subsurface H interstitial in N-terminated ε-TaN(10-11), 1.2 H atoms/nm², most stable site up to 2.15 Å deep
functional: rev-vdW-DF2
Δr_max (host atoms): 0.07 angstrom
host-lattice strain energy: 0.10 eV

a-InZnO (In:Zn = 2:1), O atom (bonded to 3 In; 2.35 Å from the defect) at an O vacancy (charge +2; the missing O was bonded to 4 In; nearest metals In at 2.1 Å, In at 2.3 Å, In at 2.5 Å, In at 2.6 Å and In at 3.3 Å)
functional: HSE06 on r2SCAN geometries
remark: such values missed their lab check; a learned potential made the glass
¹⁷O quadrupolar coupling constant C_Q: 5.24 MHz